Crystal, Space group, Case, Method, Remark, Result
L11 CoPt(11-20) surface, -, thickness t = 8.0 Å, DFT-PBEsol, -, net spin moment 1.15 μB/atom
Cd2HgS2Se, P3m1, "neutral mercury-on-selenium antisite defect, +1.6% biaxial epitaxial strain on (0001) (ordered-phase indexing), 24-atom simulation cell, elemental phases as reference", PBE+D3, doubtful: it includes the strain energy of another functional's geometry, E_form 1.96 eV
antimony arsenide (SbAs), R3m, -, DFT (LDA), doubtful: the cell and its end members may not have kept one structure, alloy formation energy referenced to the R-3m phases of antimony and arsenic -11.93 meV/atom
Zr3Si3N8, R3, -, DFT-PBEsol, -, average volume per atom 11.6 Å³/atom
InBNSb(11-20) surface, P3m1, thickness t = 3.6 Å, DFT-r2SCAN, -, electron affinity χ 3.64 eV
PbSnO2, P4mm, "2D sheet, N = 2 layers", rev-vdW-DF2, doubtful, IP 3.25 eV
Ir2PtNiSi4, Pm, "antimony on the silicon site (site 2 of 4), on 1 of 16 sublattice sites", DFT-PBE, -, a-axis length 5.461 Å; unit-cell edge length b 3.529 Å; c lattice constant 6.039 Å; average distance from the impurity site to the 8 nearest atoms 2.682 Å; ΔV/V (per-atom volumes) 2.228 %
YGaAl4N6, Cm, "neutral N vacancy (site 1 of 6), 36-atom cell", DFT-PBEsol, -, calculated largest Eg near the Fermi energy 0.991 eV; calculated highest occupied to lowest unoccupied eigenvalue gap 0.236 eV
ScY2AlO6(11-20) surface, P-6m2, thickness t = 3.5 Å, DFT-PBE, -, surface energy σ 0.89 J m⁻²
AlIn5N2As3Sb, P1, -, DFT-PBE, -, average volume per atom 24.1 Å³/atom
Ga3Al3N5P, P3m1, "Pb substituting for Al (site 2 of 3), 1 in 9", r2SCAN+rVV10, -, density of states within about 0.4 eV of the Fermi energy 0.090 states/eV per atom
Be3HgS2Se2(11-20) surface, R3m, thickness t = 7.3 Å, DFT-PBE, -, electron affinity χ 3.58 eV